Compound, Case, Theory, Remark, Result
gaseous SiH3, name: silyl radical, binary-encounter-Bethe (BEB) theory on Hartree-Fock orbitals with an ωB97M-V threshold, -, peak total electron-impact ionization cross section 4.87 Å²
gaseous Zn(OtBu), name: (tert-butoxo)zinc, binary-encounter-Bethe (BEB) theory on Hartree-Fock orbitals with an ωB97M-V threshold, not checked against measurements, peak total electron-impact ionization cross section 14.9 Å²; electron energy at the peak of the ionization cross section 80 eV